First-principles data

ωB97M-V/SMD//B3LYP-D4 run on the aqueous cleavage of the Ta-O bond of TaO(OH)2-OTaO(OH)2 (a cluster model of Ta2O5) by OH⁻, 3 further explicit waters, etchant at 1 mol/L, hydrolysis (remark: this method missed its lab check; the change with temperature is unreliable; the metal has fewer neighbors than in many solids, so may react far more easily than its film; the metal may hold too few waters; ωB97M-V's barriers on metals are below measured ones; forms with a further bridge, which can be much lower, were left out) finished: Gibbs free energy barrier at 80 °C (largest rise from the reactants or any preceding minimum) = 77.5 kJ mol⁻¹, lg(k/s⁻¹) per bond from Eyring theory at 80 °C and c(etchant) = 1 mol/L = 1.4
RPBE//r2SCAN+rVV10 run on amorphous HfO2 with 6.7 F per nm², reaction Hf* + 4 F* + 3 Hhfac(g) → Hf vacancy + HfF(hfac)3(g) + 3 HF(g) at a top Hf atom (originally bonded to 5 F and 1 O), 1.19 nm² cell (remark: r2SCAN+rVV10 missed its lab check on which materials etch; one patch of a glass that a learned potential made; the surface is metastable, as it has a lower form) finished: overall reaction energy per atom removed = 2.34 eV
rev-vdW-DF2 run on CoCl/Co(0001) finished: net QTAIM charge on the adsorbate = -0.12 e, work function shift on adsorption at 1 adsorbate per 0.85 nm² = 0.82 eV, upper end of the adsorbate's harmonic vibrational spectrum = 437 cm^-1
harmonic transition-state theory on r2SCAN+rVV10//rev-vdW-DF2 run on surface dissociation step AlH3Br* + * → AlH2Br* + H* on Al/Sc-terminated Al3Sc(111) (remark: the same calculation in rev-vdW-DF2 missed its lab check on barriers; the saddle has no imaginary mode on a rigid slab; the saddle is mainly another motion than the bond's breaking) finished: log10 kf(200 °C) in s⁻¹ = 12.8, log10 kf(300 °C) in s⁻¹ = 12.6, log10 kf(400 °C) in s⁻¹ = 12.5, log10 of the site-normalized backward rate constant in s⁻¹ at unit coverages, 300 °C = 7.7
harmonic transition-state theory on RPBE//rev-vdW-DF2 run on N2H4* → NH2NH* + H* on EtCp-precovered Ru(0001) (1.9 EtCp/nm²), 1.59 nm² cell (remark: any barrier to entering the layer is left out) finished: log10 of the reactive sticking coefficient at 300 °C, neglecting site blocking by the layer = -12.6
harmonic transition-state theory on optB88-vdW//rev-vdW-DF2 run on dissociation of adsorbed CH2NH2 into adsorbed CH2 and NH2 on the Al-terminated Al3Ti(110) surface (remark: the same calculation in rev-vdW-DF2 missed its lab check on barriers) finished: log10 kf(200 °C) in s⁻¹ = 1.7, log10 kf(300 °C) in s⁻¹ = 3.8, log10 kf(400 °C) in s⁻¹ = 5.3, log10 of the site-normalized backward rate constant in s⁻¹ at unit coverages, 300 °C = -4.7
RPBE run on chlorine at the coincidence-lattice interface of iridium (111) with the oxygen-terminated (0001) face of α-quartz SiO2, one solute atom per 0.83 nm², matched at 13:4 surface cells, rotated by 13.9°, SiO2 strained by -0.4% and -0.4% (remark: the same calculation in r2SCAN missed its lab check; an idealized interface, with no sites tried inside the SiO2; the partner has distorted; the fracture surfaces are metastable; the bare oxygen-rich face may have a lower form) finished: Rice-Wang strengthening energy per solute atom (positive = strengthening, negative = embrittling), solute remaining on the Ir surface = -1.97 eV
DD-PBE0 on HSE06 geometries run on AlN, C at an interstitial site, charge 0, spin 1, about Cs symmetry, nucleus: Al with 4 N at 1.81 to 1.87 Å, 2.81 Å from the atom with the most spin (remark: the ground state is unsure) finished: ²⁷Al quadrupolar coupling constant = 6.46 MHz, atomic spin population (Voronoi partitioning) = 0.043 electrons
transition-state theory with Eckart tunneling on ωB97M-V//ωB97X-D3(BJ) run on Zn(C2H5)2 + Si2H6 → Zn(C2H5)(SiH3) + SiH3CH2CH3 (silylation, gas phase) (remark: not checked against measurements) finished: log₁₀ reaction probability per collision (100 °C, high-pressure limit) = -24.9, log₁₀ reaction probability per collision (200 °C, high-pressure limit) = -20.9, log₁₀ reaction probability per collision (300 °C, high-pressure limit) = -18.2, log₁₀ reaction probability per collision (400 °C, high-pressure limit) = -16.3
DD-PBE0 on HSE06 geometries run on β-Si3N4 (P63/m), P on Si's site, charge 0, spin 1/2, about C1 symmetry (remark: this charge is never the stable one) finished: sum of N atomic spin populations = 0.37 electrons, sum of P atomic spin populations = 0.38 electrons, sum of Si atomic spin populations = 0.25 electrons
a collision-limit estimate on CCSD(T)//PBE0-D3(BJ) run on gas-phase reaction InMe2(OH) → InMe(OH) + Me (remark: not checked against measurements) finished: log10(k∞,max/s⁻¹) at 200 °C = -10.5, log10(k∞,max/s⁻¹) at 300 °C = -5.5, log10(k∞,max/s⁻¹) at 400 °C = -2.0
HSE06 ΔSCF on r2SCAN geometries run on a-InGaZnO4 at a low density of 5.24 g/cm³, Ga atom (with a share of the trapped electrons; neighbours O at 1.86, 1.89 and 1.97 Å; nearest metal Zn at 2.49 Å; 1.37 Å from the defect) at an O vacancy (charge 0; the missing O was bonded to 1 In, 1 Ga and 1 Zn; nearest metals Ga at 1.4 Å, Zn at 1.8 Å, In at 2.2 Å, Zn at 3.0 Å and In at 3.5 Å) (remark: not checked against measurements; a learned potential made the glass) finished: Ga 2p chemical shift in binding energy, referenced to the average of all Ga sites in the defect-free film = -0.70 eV
r2SCAN+rVV10 run on O3 on H-terminated diamond(100)-(2×1), one H per dimer atom, coverage 0.99 per nm², intact (remark: the gap nearly closes, so it's sensitive to the cell and method) finished: minimum nonbonded O(ads)···H(surf) distance = 2.31 Å, maximum change in O–O bond length upon adsorption = 0.024 Å
PBE0-D3(BJ)//ωB97X-D3(BJ) run on gaseous TaClBr2, name: dibromochlorotantalum (remark: not checked against measurements; a ground state's spin is unsure) finished: vertical ionization energy = 7.58 eV, adiabatic ionization potential = 7.32 eV, vertical electron affinity = 1.44 eV, AEA = 1.61 eV
r2SCAN run on interstitial H at the coincidence interface of NiAl(110) with Si-terminated 3C-SiC(111), one solute atom per 1.16 nm², matched at 10:14 surface cells, rotated by 10.9°, SiC strained by 1.4% and -0.6% (remark: this method missed its lab check; an idealized interface, with no sites tried inside the SiC; includes a transfer of charge that parted faces wouldn't have) finished: Rice-Wang change in cleavage work per impurity atom (negative when embrittling), impurity left on the SiC side of the cleaved interface = -1.66 eV, shift in the work of separation per unit interface area due to segregation, for cleavage leaving the solute on SiC = -0.23 J m⁻²
r2SCAN+rVV10 run on SiH2(NEt2)2 adsorbed on a free monolayer of MoS2, with one top S in 16 missing, coverage 0.72 per nm², intact (remark: not checked against measurements; the gap nearly closes, so it's sensitive to the cell and method) finished: adsorption energy, defined as E(adsorbate/surface) − E(surface) − E(free adsorbate) = -0.76 eV